{"formula": "BiSr2", "sg": "I4/mmm", "case": "compare: mixture", "xc": "BEEF-vdW against the same mixture relaxed again", "BEEF-vdW energy relative to the mixture of competing phases [meV/atom]": 17}
{"formula": "Sn3Ni20B6", "sg": "Fm-3m", "case": "compare: mixture", "xc": "BEEF-vdW against the same mixture relaxed again", "BEEF-vdW energy relative to the mixture of competing phases [meV/atom]": 7}
{"formula": "Cu3K3Sb2", "sg": "R-3m", "case": "compare: mixture", "xc": "BEEF-vdW against the same mixture", "BEEF-vdW energy relative to the mixture of competing phases [meV/atom]": 8}
{"formula": "SrSc34O5N30", "sg": "I4/m", "case": "compare: mixture", "xc": "BEEF-vdW against the same mixture relaxed again", "BEEF-vdW energy relative to the mixture of competing phases [meV/atom]": 30}
{"formula": "Ti2PSe2", "sg": "P-3m1", "case": "compare: mixture", "xc": "BEEF-vdW against the same mixture relaxed again", "BEEF-vdW energy relative to the mixture of competing phases [meV/atom]": 11}
{"formula": "OsTa4", "sg": "I4/m", "case": "compare: mixture", "xc": "BEEF-vdW against the same mixture relaxed again", "BEEF-vdW energy relative to the mixture of competing phases [meV/atom]": 10}
{"formula": "Mg3La2Li9As7", "sg": "P-6", "case": "compare: mixture", "xc": "BEEF-vdW against the same mixture relaxed again", "BEEF-vdW energy relative to the mixture of competing phases [meV/atom]": 41}
{"formula": "Ga10Mg3As12", "sg": "P3m1", "case": "compare: mixture", "xc": "BEEF-vdW against the same mixture relaxed again", "BEEF-vdW energy relative to the mixture of competing phases [meV/atom]": 34}